Simulation summary

With LAK with a full core hole on r2SCAN geometries, we obtain for an O atom (neighbours Ga at 1.91 Å (which has 5 O), Zn at 2.01 Å (4 O), In at 2.17 Å (5 O), In at 2.21 Å (5 O); 2.6 Å from the defect) at an O vacancy (charge +2; the missing O was bonded to 2 In, 1 Ga and 1 Zn; nearest metals In at 2.3 Å, Zn at 2.4 Å, In at 2.5 Å, Ga at 2.8 Å and Zn at 3.3 Å) in amorphous InGaZnO4 (remark: such values missed their lab check; a learned potential made the glass) an O K-edge absorption onset shift relative to the same atom without the defect of -0.01 eV and an O K-edge absorption centroid shift relative to the same atom without the defect of -0.19 eV.